Calculated properties

crystal	space group	case	functional	result
Ag₃Ba₄CuSb₄Sr₄	P-43m	-	PBEsol	median energy of the optical transitions 0.673 eV; energy of mixing from BaSrAgSb and BaSrCuSb in the F-43m structure 0.438 meV/atom
cristobalite silicon(IV) oxide	P4₁2₁2	Siᵢ⁰, supercell of 24 atoms	PBEsol	median energy of the optical transitions 10.63 eV
ordered Zn₀.₅Cd₀.₅Se	Pmn2₁	-	HSE06	median energy of the optical transitions 6.263 eV; energy of mixing from ZnSe and CdSe in the P42/mnm structure 20.53 meV/atom
Ca6Sn2NF	Fm-3m	-	BEEF-vdW	median energy of the optical transitions 1.954 eV